Simulation summary

## Pca2₁ Hf0.5Zr0.5O2 with 6.25% Ca on cation sites, compensated by vacancies on 3.12% of O sites, (111)-oriented film at -2% biaxial strain, single Hf15Zr15Ca2O62 special quasirandom structure
DFT-LDA results
remark: not checked against measurements
unit-cell edge length a: 5.156 angstrom
unit-cell dimension along the b axis: 4.970 angstrom
lattice constant c: 5.031 angstrom

## Li/Zr co-substituted GaN in the layered hexagonal phase, kept flat, with cation-site fractions of 2.08% and 4.17%, respectively, cell and ions relaxed to zero stress, single Ga45Zr2LiN48 SQS cell
DFT (PBEsol) results
remark: not checked against measurements
unit-cell edge length a: 3.327 angstrom
lattice constant c: 4.716 angstrom

## Cu0.25Pd0.75 (fcc, random solid solution)
r2SCAN meta-GGA results
unit-cell edge length a: 3.840 angstrom
mean first-neighbor Cu-Cu distance: 2.694 angstrom
average Cu-Pd nearest-neighbor distance: 2.686 angstrom
mean first-neighbor Pd-Pd distance: 2.739 angstrom

## Li+Zr co-substituted rocksalt GaN (cation-site fractions: 4.17% Li, 8.33% Zr), cell and ions relaxed to zero stress, single Ga42Zr4Li2N48 SQS cell
r2SCAN meta-GGA results
remark: not checked against measurements
unit-cell edge length a: 4.269 angstrom